anti-NiAs-type NbN by PBEsol -> mass density 8.499 g/cm³, average nearest-neighbor distance ⟨d_NN⟩ 2.195 Å, cell parameter a 2.958 Å, c 5.513 Å, minimum distance from Nb to any other atom 2.195 Å; vs experimental value: a = 2.968, c = 5.535 Å (δ (NbN II), hexagonal, X-ray powder diffraction); NbN (hexagonal): density 8.4 g/cm³
rhombohedral TiVSi2 [R-3m] by r²SCAN -> mass density 4.177 g/cm³, average nearest-neighbor distance ⟨d_NN⟩ 2.467 Å, cell parameter a 3.493 Å, c 17.49 Å, average of the 6 shortest interatomic distances from the Si site 2.489 Å